Simulation summary

Within r2SCAN with half a core hole, an O atom (neighbours Ga at 1.86 Å (which has 5 O), Ga at 1.87 Å (4 O), In at 2.22 Å (6 O)) in amorphous In-Ga mixed oxide with a molar In-to-Ga ratio of 1:5 (defect-free, melt-quenched sample 6, broadened by 1 eV, energy scale aligned to the experimental peak of ZnO) (remark: not checked against measurements; a learned potential made the glass) is found to have a peak cross-section of the O K-edge absorption (1st of 4 peaks) of 1.07 Mb, a peak cross-section of the O K-edge absorption (2nd of 4 peaks) of 1.22 Mb, a peak cross-section of the O K-edge absorption (3rd of 4 peaks) of 0.46 Mb and a peak cross-section of the O K-edge absorption (4th of 4 peaks) of 0.42 Mb. Within PBE0-D3(BJ)/SMD//B3LYP-D4, the aqueous oxidation of the Si-C bond of Si(OH)2F-CH3 (a cluster model of a low-k organosilicate) by H2O2 (3 further explicit waters, etchant at 1 mol/L, multistep oxidation) (remark: this method missed its lab check) is found to have a Gibbs energy of the reactant complex relative to the separated reactants (25 °C) of 15.4 kJ/mol, a Gibbs energy of the intermediate relative to the separated reactants (adduct, 25 °C) of 75.7 kJ/mol, a Gibbs energy of the second transition state relative to the separated reactants (C-O forms, Si-C breaks and O-O breaks, 25 °C) of 142.1 kJ/mol and a Gibbs energy of the product complex relative to the separated reactants (25 °C) of -315.0 kJ/mol. gaseous EtCpH (name: 1-ethylcyclopentadiene) was studied in binary-encounter-Bethe (BEB) theory on G0W0 levels//ωB97X-D3(BJ) (remark: this method missed its lab check), where its peak total electron-impact ionization cross section equals 18.4 Å². a Si vacancy near the SiO2/4H-SiC(1-100) interface (3.7 Å past interface 1 into 4H-SiC, position bonded to 4 carbon atoms) was studied in TASK (remark: one site in one model; one charge is only metastable; the same calculation in HSE06 missed its lab check), where its transition level above valence band of 4H-SiC (-3/-4) equals 2.98 eV. Within r2SCAN, N-on-O substitutional defect near the amorphous SiO2/amorphous InGaZnO4 heterointerface (a-InGaZnO4 side, 0.8 Å from interface 1, local coordination 1 Ga + 1 In + 1 Si) (remark: one site in one model; a metastable level in HSE06; the glass itself may hold the carrier; includes a wider rearrangement of the stack; not converged with the cell's size; an unsure charge correction; the same calculation in HSE06 missed its lab check) is found to have a transition level above valence band of amorphous InGaZnO4 (+5/0) of 1.30 eV and a transition level above valence band of amorphous InGaZnO4 (+4/+3) of 1.17 eV. Within DD-r2SCAN, nitrogen on the selenium site in cubic SeZn (minimum-energy configuration at every charge state) (remark: not checked against measurements) is found to have a relaxation volume (charge -1, Fermi level at the valence band top) of -29.2 Å³, a relaxation volume (charge -1, Fermi level at the conduction band bottom) of -40.4 Å³, a slope of the formation energy with tensile biaxial strain in the (001) plane (charge -1, Fermi level at the valence band top) of 100 meV/% and a slope of the formation energy with tensile strain under uniaxial stress along [110] (charge -1, Fermi level at the valence band top) of 51 meV/%. Within RPBE on r2SCAN+rVV10 geometries, (001)-oriented polar orthorhombic Hf0.5Zr0.5O2 (space group Pca2_1) between short-circuited (110)-oriented tungsten electrodes (8 cation planes thick, ordered alloy, bcc W strained to the oxide's in-plane lattice, abrupt single-domain model, P relative to fluorite (cubic), top W electrode with its interface plane replaced by Nb, P toward the top interface) (remark: not checked against measurements) is found to have an out-of-plane electric field in the film (negative if it opposes the polarization) of -1.2 MV/cm. tetragonal (P42/nmc) HfO2 with La on 12.5% of the cation sites and compensating vacancies on 3.12% of the O sites, with the dopants clustered on neighbouring sites (stress-free, Hf28La4O62 cell) was studied in r2SCAN+rVV10 (remark: this method missed its lab check; the polar phase is strongly distorted; the tetragonal cell is distorted, and is tetragonal only on average), where its energy relative to the polar Pca21 phase equals -16.1 meV per formula unit. Within r2SCAN on r2SCAN+rVV10 geometries, a surface Mo atom (bonded to H and 10 Mo; level with the adsorbate-free surface's top heavy atom) beside reacted W(NtBu)2(NMe2)2 (split into C10H24N3W (on Mo) and C2H6N (on Mo)) on pristine molybdenum (110) substrate (adsorbed at an areal density of 0.65/nm²) (remark: other products may be lower) is found to have a Bader charge of Mo (ground state) of 0.08 e and a Bader charge of Mo (with the core hole, counting its charge) of -0.35 e. The band of the symmetric Ru-O stretch of O bonded to C and three Ru (mixed with the skeletal bend at Ru bonded to O and 9 Ru; motion of the slab's own bonds; one mode per cell) at the reacting site before the step OMe* + H* → MeOH (earlier: MeOH dissociates at a bond to H) on pristine Ru(0001) slab (1.0 nm² supercell) was studied in PBEsol (remark: not checked against measurements), where its infrared intensity (per cell, field normal to the surface) equals 0.2 km/mol. Within HSE06, an As vacancy near the pseudomorphic Al0.25Ga0.75As/GaAs(001) interface (9.2 Å into the GaAs from interface 1, site bonded to 4 Ga) (remark: one site in one model) is found to have a net spin moment (charge state -1) of 0.00 μB and a shortest distance across the vacancy, Ga-Ga (charge state -1) of 2.79 Å. Within r2SCAN + T-matrix, Bi on Ga's site in wurtzite GaN (P63mc) (charge +2) (remark: not checked against measurements; the defect's scattering is probably a little low; a charged defect's resonance can depend on the cell's size) is found to have a lowest resonant phonon-scattering frequency (sharp or broad, from the scattering phase shifts) of 2.9 THz. Within r2SCAN+rVV10, the band of the symmetric C-H stretch of CH3 bonded to Si (3 modes per cell) at the reacting site before the step O-SiMe3* + WF6 → O-WF5* + SiMe3F (earlier: SiMe3(NMe2) binds at O-H and loses NMe2 as HNMe2) on α-cristobalite SiO2(101) surface with 4.9 single silanol groups per nm² (1.6 nm² supercell) (remark: not checked against measurements) is found to have an infrared intensity (per cell, field normal to the surface) of 2.1 km/mol. Within ωB97M-V/C-PCM//B3LYP-D4, the aqueous oxidation of the Si-C bond of SiF3-CH2SiH3 (a cluster model of SiC or SiCO) by peracetic acid (3 further explicit waters, etchant at 1 mol/L, an alternative to the lowest path found, multistep oxidation) (remark: this method missed its lab check; probably too high, as this functional overestimates saddles with a long O-O bond) is found to have a Gibbs energy barrier at 25 °C (largest rise from the reactants or any minimum reached first) of 138.3 kJ/mol. a single Au impurity in carbon-doped silicon oxide (SiCOH) with 25% CH2 bridging (-1 charge state, Fermi level at the middle of the gap, averaged over supercells using the most stable site in each) was studied in r2SCAN+rVV10 on r2SCAN geometries (remark: not checked against measurements; the glass is a bond-switching model), where its solution energy (against bulk Au) equals 2.59 eV and its solution energy (against a free Au atom) equals -1.23 eV. Within r2SCAN-D4/SMD//B3LYP-D4, the wet-etch step in which aqueous HF2⁻ breaks the Ge-O bond of the SiGe oxide model Ge(OH)F2-OSiH3 (associative pathway, 3 additional explicit waters, etchant concentration 1 mol/L) (remark: this method missed its lab check; in ωB97M-V/SMD it lies below a neighboring minimum, so is no barrier from that side) is found to have a Gibbs energy of the first transition state relative to the separated reactants (Ge-F forms and H transfer, 25 °C) of 8.9 kJ/mol and a Gibbs energy of the third transition state relative to the separated reactants (H transfer, 25 °C) of -61.9 kJ/mol.